Simulation summary

Task: estimate the r2SCAN+D3(BJ)-ATM result for a Ta_Ge center in rutile GeO2 (1 out of 8) (remark: doubtful: differences from other cells or methods may come from unequal k-meshes, smearings or other settings).
Answer: largest atomic spin magnetic moment 0.419 Bohr magnetons

Task: estimate the HSE06+D3(BJ) result for a 2D slab of monoclinic vanadium tin sulfide VSnS4 (P2/c, #13) (2-layer stack).
Answer: largest atomic spin magnetic moment 1.097 Bohr magnetons

Task: estimate the mBEEF result for a vanadium dopant on a Ti site in ilmenite-type TiNiO3 (1 out of 8) (remark: not the ground state).
Answer: largest atomic spin magnetic moment 1.653 Bohr magnetons

Q: What does r2SCAN+D3(BJ) give for a V_Br^{0} center in monoclinic RbGeFBr2 (P21/m, #11) (calculated in a cell of 40 atoms) (remark: doubtful: the result may have an error that comes from the set-up or the analysis)?
A: The largest atomic spin magnetic moment is 0.122 Bohr magnetons.

Task: estimate the PBEsol result for the (10-10) face of hexagonal UPtSn intermetallic (P-62m, #189) (6.3-Å-thick slab) (remark: doubtful: the result may have an error that comes from the set-up or the analysis).
Answer: largest atomic spin magnetic moment 2.360 Bohr magnetons

Q: What does r2SCAN+rVV10 give for trigonal MnTlSbI6 (11-20) (P312, #149) (3.8-Å-thick slab)?
A: The largest atomic spin magnetic moment is 4.552 Bohr magnetons.

Task: estimate the HSE06 result for tetragonal TaGdNaKO5 (100) (P4/nmm, #129) (8.5-Å-thick slab).
Answer: largest atomic spin magnetic moment 6.952 Bohr magnetons

Task: estimate the HSE06 result for the (110) surface of Eu2RuH6 (Fm-3m) (5.2 Å film).
Answer: largest atomic spin magnetic moment 6.841 Bohr magnetons

Task: estimate the HSE06 result for triclinic Zn2CuP2O8 (001) (P-1, #2) (18.4-Å-thick slab).
Answer: largest atomic spin magnetic moment 0.775 Bohr magnetons

Task: estimate the HSE06 result for an As_S center in trigonal Ba2SH2 (P-3m1, #164) (1 out of 6) (remark: doubtful: two programs disagree under PBEsol).
Answer: largest atomic spin magnetic moment 0.345 Bohr magnetons

Task: estimate the HSE06 result for the (001) surface of LiFeSi2O6 (C2/c) (9.9 Å film) (remark: not the ground state).
Answer: largest atomic spin magnetic moment 4.083 Bohr magnetons

Task: estimate the optB88-vdW result for the (001) surface of InMnI3 (C2/m) (10.6 Å film) (remark: not the ground state).
Answer: largest atomic spin magnetic moment 4.368 Bohr magnetons

Q: What does BEEF-vdW give for tetragonal potassium manganese chloride KMnCl3 (100) (P4/mbm, #127) (3.4-Å-thick slab) (remark: not the ground state)?
A: The largest atomic spin magnetic moment is 4.453 Bohr magnetons.

Task: estimate the HSE06 result for an Ir_In^{0} center (7-fold site) in cubic Ir3In7 intermetallic (Im-3m, #229) (calculated in a cell of 40 atoms).
Answer: largest atomic spin magnetic moment 0.698 Bohr magnetons

Task: estimate the PBEsol+SOC result for orthorhombic TbSeO3Cl (010) (Pnma, #62) (3.5-Å-thick slab).
Answer: largest atomic spin magnetic moment 5.716 Bohr magnetons and magnitude of the largest atomic orbital magnetic moment 1.281 Bohr magnetons

Q: What does HSE06 give for orthorhombic titanium hafnium niobium oxide TiHf2NbO8 (100) (Cmmm, #65) (10.1-Å-thick slab)?
A: The largest atomic spin magnetic moment is 0.728 Bohr magnetons.

Q: What does HSE06 give for TiMnO4 (I-4m2)?
A: The largest atomic spin magnetic moment is 2.594 Bohr magnetons.

Task: estimate the HSE06 result for RbCrI3 (C2/m).
Answer: largest atomic spin magnetic moment 3.856 Bohr magnetons

Task: estimate the M06-SX result for monoclinic rubidium rhodium oxide Rb4RhO4 (C2/m, #12).
Answer: largest atomic spin magnetic moment 1.778 Bohr magnetons and median photon energy of the optical transitions 8.488 eV

Q: What does LDA give for the (11-20) face of trigonal RuAgCu2 intermetallic (P3m1, #156) (8.0-Å-thick slab) (remark: doubtful)?
A: The largest atomic spin magnetic moment is 0.001 Bohr magnetons.

Q: What does r2SCAN give for a V_As^{0} center (site 4 of 4) in trigonal Al2PAs (P3m1, #156) (calculated in a cell of 64 atoms)?
A: The largest atomic spin magnetic moment is 0.092 Bohr magnetons.

Q: What does HSE06 give for trigonal thallium cobalt bismuth chloride TlCoBiCl6 (11-20) (P312, #149) (13.4-Å-thick slab)?
A: The largest atomic spin magnetic moment is 2.724 Bohr magnetons.

Task: estimate the HISS result for tetragonal radium vanadium niobium oxide Ra2VNbO6 (I4/mmm, #139) (remark: not the ground state).
Answer: largest atomic spin magnetic moment 1.656 Bohr magnetons

Q: What does PBEsol give for a K_Sr center in monoclinic strontium ruthenium zinc oxide Sr2RuZnO6 (C2/m, #12) (1 out of 8)?
A: The largest atomic spin magnetic moment is 0.915 Bohr magnetons.